{"compound": "SiGe", "space_group": "Pmma", "system": "-1.2% biaxial strain in the (100) plane", "method": "PBE", "frequency of the lowest Γ-point optical mode (negative values denote imaginary frequencies) [1/cm]": 95.16}
{"compound": "SrCaHfTaO6", "space_group": "I-4", "method": "MACE-MPA-0 (machine-learned potential)", "frequency of the lowest Γ-point optical mode (negative values denote imaginary frequencies) [1/cm]": -107.3}